Simulation summary

Q: What does r²SCAN with HSE06 band edges give for HfNb on amorphous HfO2 (remark: a learned potential made the glass; doubtful)?
A: The Schottky barrier Φ$_p$ is 4.30 eV.

Task: estimate the r²SCAN+rVV10 result for Ga(100) [Cmce] on an InAs(111)A [F$\bar{4}$3m] substrate, fit 2.
Answer: minimum interfacial distance 2.46 Å and interface dipole potential -0.348 eV

Q: What does r²SCAN+rVV10 with HSE06 band edges give for the Si$_3$Ge(112) [P$\bar{4}$m2] [diamond structure (110)]/ZnSnF$_6$(01$\bar{1}$2) [R$\bar{3}$] heterojunction?
A: The hole barrier from Si$_3$Ge into ZnSnF$_6$ is 5.34 eV and the electron barrier from ZnSnF$_6$ into Si$_3$Ge is -0.157 eV.

Task: estimate the r²SCAN+rVV10 result for Im-3m Ta(110) on Pbcn CaB2O4(101).
Answer: minimum interfacial distance 2.01 Å and interface dipole potential 1.72 eV

Q: What does DFT (r2SCAN) give for TiRh$_3$IrAl in P4/mmm, tetragonal (partner: Cu(001))?
A: The W$_{adh}$ with Cu(001) (DFT, r²SCAN) is 3.20 J/m² and the adhesion-to-cohesion ratio for contact with copper (001) at the r²SCAN level is 0.92.

Task: estimate the DFT (r2SCAN) result for TiW in Pm-3m.
Answer: formation enthalpy 0.14 eV per atom

Task: estimate the r²SCAN+rVV10 with HSE06 band edges result for Fm-3m CaO(100) on R-3m TlErS2(0001) (remark: 4f levels left out).
Answer: hole barrier from CaO into TlErS$_2$ -1.38 eV and electron barrier from TlErS$_2$ into CaO 2.12 eV

Task: estimate the r²SCAN+rVV10 with HSE06 band edges result for HfB$_{12}$(100) [Fm$\bar{3}$m] on MgS(100) [Fm$\bar{3}$m] (remark: this method failed a lab check: a barrier's change between two metals on one substrate).
Answer: Schottky barrier Φ$_n$ 1.63 eV and Schottky barrier Φ$_p$ 2.21 eV

Q: What does r²SCAN+rVV10 with HSE06 band edges give for Au(110) [Fm$\bar{3}$m] on GdScO$_3$(001) [Pnma] (remark: this method failed a lab check: a barrier's change between two metals on one substrate; 4f levels left out)?
A: The Schottky barrier Φ$_n$ is 4.34 eV and the Schottky barrier Φ$_p$ is 1.94 eV.

Task: estimate the r²SCAN+rVV10 result for Fm-3m TiN(100) on Cmcm TaB(010), fit 2.
Answer: work of separation W$_{sep}$ 2.91 J/m², minimum interfacial distance 2.22 Å and work function of TiN minus that of TaB -1.56 eV

Q: What does r²SCAN+rVV10 give for NaCl(100) [Fm$\bar{3}$m] on a HfSe$_3$(001) [P2$_1$/m] substrate?
A: The work of separation W$_{sep}$ is 0.218 J/m², the minimum interfacial distance is 3.37 Å and the interface dipole potential is 0.0519 eV.

Q: What does r²SCAN+rVV10 with HSE06 band edges give for Nb$_2$B$_3$(010) [Cmcm] on Ga$_2$O$_3$(01$\bar{1}$2) [R$\bar{3}$c] (remark: this method failed a lab check: a barrier's change between two metals on one substrate)?
A: The Schottky barrier Φ$_n$ is 0.804 eV and the Schottky barrier Φ$_p$ is 3.83 eV.

Task: estimate the DFT (r2SCAN) result for La$_2$Th$_2$O$_7$ in R$\bar{3}$m, rhombohedral.
Answer: mass per unit volume 8.34 g cm⁻³, energy relative to competing phases 3 meV per atom and cohesion energy 7.56 eV per atom

Q: What does r²SCAN+rVV10 give for LaCu$_2$(0001) [P6/mmm] on a SrO(100) [Fm$\bar{3}$m] substrate?
A: The minimum interfacial distance is 2.05 Å and the interface dipole potential is 2.83 eV.

Q: What does HSE06 + SOC give for In0.5Al0.5As/In0.3125Ga0.6875Sb on In0.875Al0.125As(110)?
A: The electron barrier from In$_{0.5}$Al$_{0.5}$As into In$_{0.3125}$Ga$_{0.6875}$Sb is 0.387 eV and the calculated E$_g$(In$_{0.5}$Al$_{0.5}$As) is 0.990 eV.

Q: What does DFT (r2SCAN) give for Cu2Mg7S8 in P-3m1?
A: The magnetic moment per atom is 0.00 μB/atom.

Q: What does DFT (r2SCAN) give for HfTiReAl in F$\bar{4}$3m, cubic?
A: The bulk modulus B is 173 GPa.

Task: estimate the r²SCAN+rVV10 with HSE06 band edges result for the MgF$_2$(100) [P4$_2$/mnm]/XeF$_2$(110) [I4/mmm] heterojunction.
Answer: hole barrier from MgF$_2$ into XeF$_2$ -2.02 eV and electron barrier from XeF$_2$ into MgF$_2$ 3.73 eV

Q: What does r²SCAN+rVV10 give for LiCl(100) [Fm$\bar{3}$m] on a ScAlN$_2$(010) [Pmc2$_1$] [wurtzite (10-10)] substrate?
A: The work of separation W$_{sep}$ is 0.939 J/m², the minimum interfacial distance is 2.02 Å and the interface dipole potential is 0.361 eV.

Task: estimate the r²SCAN+rVV10 result for ZnGeP$_2$(110) [I$\bar{4}$2d] on a GaP(110) [F$\bar{4}$3m] substrate.
Answer: work of separation W$_{sep}$ 2.04 J/m², minimum interfacial distance 2.33 Å and interface dipole potential 0.0729 eV

Task: estimate the r²SCAN+rVV10 with HSE06 band edges result for MnAs(10$\bar{1}$0) [P6$_3$/mmc] on NaCl(100) [Fm$\bar{3}$m] (remark: this method failed a lab check: a barrier's change between two metals on one substrate).
Answer: Schottky barrier Φ$_n$ 3.76 eV and Schottky barrier Φ$_p$ 2.93 eV

Task: estimate the DFT (r2SCAN) result for Ga2Ti2O7 in I4/m.
Answer: shear modulus 80 GPa and Young modulus 207 GPa

Task: estimate the r²SCAN+rVV10 with HSE06 band edges result for the SrO(100) [Fm$\bar{3}$m]/CsS(011) [Immm] heterojunction.
Answer: hole barrier from SrO into CsS -0.439 eV and electron barrier from CsS into SrO 1.63 eV

Task: estimate the HSE06 + SOC result for the Si$_{0.59375}$Ge$_{0.40625}$–Si heterointerface, (001) orientation, at the in-plane lattice constant of Si$_{0.875}$Ge$_{0.125}$.
Answer: electron barrier from Si$_{0.59375}$Ge$_{0.40625}$ into Si -0.215 eV, hole barrier from Si$_{0.59375}$Ge$_{0.40625}$ into Si 0.371 eV, calculated E$_g$(Si$_{0.59375}$Ge$_{0.40625}$) 0.892 eV and calculated E$_g$(Si) 1.05 eV